Calculated properties

We ran HISS on pentamolybdenum trisilicide (C2/c) and found that its DOS within ~0.4 eV of E_F is 0.435 states/eV per atom. We ran r2SCAN+rVV10 on a neutral S vacancy (site 6 of 9) in TaW4S9Te (R3m) (45-atom cell) and found that its DOS within ~0.4 eV of E_F is 0.102 states/eV per atom. We ran optPBE-vdW on Y3SnC (Pm-3m) and found that its DOS within ~0.4 eV of E_F is 0.439 states/eV per atom. When Gd1 Mn2 Si2 (I4/mmm) is calculated with PBEsol, the DOS within ~0.4 eV of E_F is 0.651 states/eV per atom, the spin polarization P close to the Fermi level is -7.84 % and the largest atomic spin magnetic moment is 6.766 μB. We ran rMS-RPBEl on a neutral V_Ga center (next to 1 N) in As1 Ga2 In1 N2 (P3m1) (24 atoms per supercell) and found that its DOS within ~0.4 eV of E_F is 0.171 states/eV per atom. We ran LAK on PtIn2 (Fm-3m) and found that its DOS within ~0.4 eV of E_F is 0.321 states/eV per atom. When an Au_Ir center (next to 4 Ir, 6 Ta and 2 W) in Ir4 Ta3 W1 (Pmmm) (1 in every 16 substituted) is calculated with HSE06, the DOS within ~0.4 eV of E_F is 0.458 states/eV per atom. When Al1 Ba2 In4 Mg3 (C222) is calculated with vdW-DF-C09, the DOS within ~0.4 eV of E_F is 0.454 states/eV per atom.